First-principles data

GGA-PBEsol gives Co3NiMn4 in Im-3m, No. 229 a net moment of 2.10 μB/atom.
HISS gives the NbFe2In (110) surface in Fm-3m, No. 225 (t_film = 4.3 Å) (remark: doubtful: this k-mesh is coarse for a metal) a work function of 4.45 eV.
HSE gives the CoSb2-type RhP2 (100) surface (t_film = 10.6 Å) an ionization energy of 5.57 eV.
GGA-PBEsol gives Sc3Pd2PtSn3 in P-6, No. 174 a volume of 19.0 Å³/atom.
HSE predicts that Hf5Rh4Cu in P4/mmm, No. 123 (remark: doubtful: it includes the strain energy of another functional's geometry) has an energy of formation of -0.81 eV/atom.
GGA-PBEsol gives CoCu5Al4 in C2/m, No. 12 (remark: without LO-TO splitting) a top optical phonon of 391 cm-1.
DFT-LDA predicts that a two-dimensional structure of PdSe6I2 has an electron affinity of 4.54 eV.
GGA-PBEsol gives the (100) surface of NiBi in Cmcm (3.7 Å film) a work function of 4.28 eV.